r2SCAN+rVV10 gives a Ta monomer at a close-packed step on Ni(100) (remark: the adatom is metastable, as it's lower once it enters or rearranges the surface) an adatom energy at the step bottom relative to the terrace of -0.564 eV. HSE06 gives Fe on Sn's site in rutile SnO2 (P42/mnm) (net spin 4 μB at charge 0 and 5 μB at charge -1) a mass-weighted displacement ΔQ between charge states 0 and -1 of 1.64 amu^½ Å and a maximum atomic displacement between charge states 0 and -1 of 0.13 Å. ωB97M-V/C-PCM//B3LYP-D4 predicts that the aqueous cleavage of the Si-B bond of SiH2(OH)-BH3⁻ (a cluster model of boron-doped silicon) by OH⁻ with N(CH3)4⁺ (adduct-free direct pathway, 1 M etchant as a preformed complex, 3 added explicit waters) (remark: this method missed its lab check) has a Gibbs free energy of the reactant complex relative to the separated reactants at 25 °C of 4.6 kJ mol⁻¹, a G_rel of the first TS (H transfer) at 25 °C, referenced to the free reactants of 147.2 kJ mol⁻¹, a ΔG(INT) vs. separated reactants (bond intact, 25 °C) of 63.9 kJ mol⁻¹, a Gibbs energy of the second transition state relative to the separated reactants (Si-O forms, Si-B breaks and 2 H transfers, 25 °C) of 117.4 kJ/mol and a G(product complex) − G(separated reactants) at 25 °C of -116.3 kJ mol⁻¹. rev-vdW-DF2 predicts that HCl/Si-terminated TaSi2(10-12) with an Cl precoverage of 5.2 nm⁻² (supercell area of 1.53 nm²) has a Cl–H bond length in the adsorbate of 1.31 Å. HSE06 predicts that a vacancy–Mg defect pair (Va_O–Mg_Si) in low quartz (SiO2) (total magnetic moment 0 μB for q = 0 and 1 μB for q = -1, metastable configuration at q = -1) has a (0/-1) thermodynamic transition level above the valence band edge of 5.50 eV and a (0/-1) thermodynamic transition level below the conduction band edge of 2.33 eV. CCSD(T)//ωB97X-D3(BJ) predicts that the gas-phase dissociative electron attachment e⁻ + V(NtBu)H3 → V(NtBu)H2 + H⁻ (remark: not checked against measurements; some of this molecule's thresholds have a large triples correction) has a thermochemical threshold at 0 K of 1.80 eV. r2SCAN on r2SCAN+rVV10 geometries predicts that an O atom (in C4H10GaO; bonded to C and Ga, and to Ga of the surface; accepting an H bond from O) of the adsorbed product of the step O-GaEt2* + N2O → O-GaEt(OEt)* + N2 (earlier: GaEt3 binds at O-H and loses Et as C2H6) on hydroxylated β-Ga2O3(010), with 5.8 terminal OH and 5.8 bridging OH per nm² (coverage 0.73 per nm²) (remark: the product may have lower forms) has a Bader charge on O in the ground state of -1.22 e, a Bader charge of O with the core hole (hole charge included) of -0.74 e and an increase in the adsorbate's Bader electron population with the core hole (an overestimate of the charge transfer) of 0.24. RPBE-D3(0) on r2SCAN+rVV10 geometries gives one HCl molecule on free-standing monolayer h-BN with a ten-atom hole (two fused rings) whose 8 rim atoms each carry one H (the relaxed defect's two sides differ, and one is called the upper) (remark: r2SCAN+rVV10 missed its lab check on the few such cases measured; partly strain, at r2SCAN+rVV10's lattice constant) a barrier to pass through the sheet from its deepest physisorption well of 0.23 eV. optB86b-vdW on r2SCAN geometries predicts that V on Al's site in NbAl3 (I4/mmm) (the lowest of the inequivalent sites, rich limits set by the pure elements or spontaneous vacancies, ignoring other compounds) (remark: not checked against measurements) has a V impurity formation energy in the Nb-rich limit, referenced to bulk V of 0.80 eV and a V impurity formation energy in the Al-rich limit, referenced to bulk V of 1.36 eV. LAK on r2SCAN geometries gives an In atom (neighbours O at 2.07, 2.15, 2.23 and 2.27 Å; nearest metal Ga at 3.15 Å; 5.0 Å from the defect) at an O vacancy holding one H (charge 0; as H on metal; the missing O was bonded to 3 Ga; nearest metals Ga at 1.6 Å, Ga at 2.2 Å, Ga at 2.6 Å, Ga at 2.8 Å and Ga at 3.1 Å) in amorphous indium-gallium oxide (1:2 In:Ga) (remark: not checked against measurements; a learned potential made the glass; the isotropic part lacks core polarization; this form is never the stable one in HSE06) a ¹¹⁵In isotropic hyperfine coupling constant of 1715 MHz, a ¹¹⁵In HFCC (smallest-magnitude principal component) of 1660 MHz, an intermediate-magnitude principal value of the ¹¹⁵In hyperfine tensor of 1664 MHz and a principal hyperfine parameter A_ii of ¹¹⁵In (largest in magnitude) of 1822 MHz. r2SCAN+rVV10 predicts that one C atom on free-standing pristine monolayer h-BN (remark: bonds of the sheet break open; a trap on the path costs more to leave; the atom probably desorbs more easily than it passes; assumes that the spin changes freely) has a ΔZPE of the barrier for passing through the sheet, from the landing site of 0.07 eV. r2SCAN predicts that an O atom (bonded to 4 In; 2.94 Å from the defect) at an O vacancy (charge +2; the missing O was bonded to 2 In and 2 Zn; nearest metals Zn at 2.1 Å, In at 2.2 Å, In at 2.6 Å, Zn at 2.8 Å and Zn at 3.1 Å) in amorphous oxide with a metal composition of In:Ga:Zn = 5:1:6 (remark: such values missed their lab check; a learned potential made the glass) has a ¹⁷O quadrupole coupling constant (C_Q) of 4.59 MHz and an asymmetry η_Q of the quadrupole coupling tensor of 0.78.